First-principles data

formula & symmetry & system & method & remark & result \\
\hline
perovskite SrHfO$_3$ with K substituting for 2 Sr and 1 missing O per 8 formula units & - & min-energy config. found, stress = 0, SG Pm, axes a$_{pc}$ ≤ b$_{pc}$ ≤ c$_{pc}$ & PBEsol on r2SCAN+rVV10 geometries & not checked against measurements & average BEC of Hf along a 5.65 e; average Born effective charge of Hf along the b axis 5.72 e; mean hafnium Born dynamical charge along c 5.29 e; average BEC of O along a -2.70 e; average Born effective charge of O along the b axis -2.75 e; mean oxygen Born dynamical charge along c -2.60 e \\
beta-Si$_3$N$_4$ & P6$_3$/m & silicon-site aluminum next to silicon-site aluminum, charge -1, spin 1/2, about Cs symmetry, nucleus: Al with 4 N at 1.81 to 1.87 Å, part of the defect, 1.87 Å from the atom with the most spin, mean of 2 alike & PBEsol on HSE06 geometries & the isotropic part lacks core polarization & isotropic ²⁷Al HFCC -18.0 MHz; ²⁷Al anisotropic hyperfine constant b (A∥ = a + 2b) 0.46 MHz \\
Sc-substituted wurtzite Zn$_{0.67}$Mg$_{0.33}$O (cation-site fraction 8.33%) with compensating cation vacancies (cation-site fraction 4.17%) & - & σ = 0, single SQS configuration, Zn$_{26}$Mg$_{16}$Sc$_4$O$_{48}$ & PBEsol & not checked against measurements & lattice constant a 3.299 angstrom; unit-cell parameter c 5.020 angstrom \\
hydroxyl-covered (0001) face of alpha-Al$_2$O$_3$ with 15.3 bridged OH groups/nm² & - & band of the C-H stretch of CH bonded to two C and Ru (5 modes per cell) at the reacting site after the step O-H* + RuCp2 → O-Ru(C5H5)* + CpH, 1.4 nm² per periodic cell & PBEsol & the product may have lower forms & mean length of the bonds involved in the stretch 1.093 angstrom \\